Hf3Ge2 in P4/mbm, -2% biaxial strain in the (110) plane | CHGNet 0.3.0 (machine-learned potential) | volume 18.7 Å³/atom
KMgP in P4/nmm, #129 | PET-OMat-S (machine-learned potential) (remark: without LO-TO splitting) | highest zone-center phonon frequency 336 cm-1
CSi3 in P3m1, #156, at 1.5 GPa | r2SCAN meta-GGA | density of states within about 0.4 eV of the Fermi level 0.150 states/eV per atom
K2TaNbO6 in P4/mmm, #123 | DFT (PBEsol) | lowest optical phonon at the zone centre (negative if imaginary) -172.6 cm⁻¹ | mean electronic relative permittivity 6.019 | long-wavelength refractive index (mean over directions) 2.453; vs observed: KTa0.5Nb0.5O3 (alloy): refractive index 2.275 (film, at 488 nm)
SnPt2S6 in P-3m1 | DFT (PBE) (remark: doubtful: the gap is so narrow that the bands may be inverted) | hole mass (harmonic mean over directions) 1.209 m_e
Sr2BiTaO6 in I4/m, #87 | HSE06@PBE | calculated band gap 3.78 eV
ordered Sn0.125Ge0.875Se in Cm, #8 | r2SCAN+rVV10 | volume 24.2 Å³/atom
α-Cr | r2SCAN meta-GGA | elastic constant C44 108.7 GPa | Poisson's ratio (Hill average) 0.287 | longitudinal speed of sound in a polycrystal 7.865 km/s | transverse speed of sound in a polycrystal 4.301 km/s | elastic Debye temperature 638.3 K; vs observed: C44 99 GPa (bcc, 298 K), Poisson's ratio 0.21 (293 K), longitudinal speed of sound 6608 m/s (293 K), transverse speed of sound 4005 m/s (293 K), Debye temperature 630 K (calorimetric, low-temperature limit)
SbFeO3 in P4mm, #99 | vdW-DF-cx | largest spin moment on one atom 3.707 μB
LiCuInS3 in Imm2, #44, at 4.5 GPa | DFT (PBE) | longest distance from Cu to its first shell of neighbours 2.311 Å | change in volume -7.128 %
ScCrH2 in Pmmm, #47 | DFT (PBEsol) (remark: doubtful) | largest spin moment on one atom 1.701 μB
MnGaSe2Cl in P2/m | DFT-LDA (remark: not the ground state) | net magnetic moment 0.92 μB/atom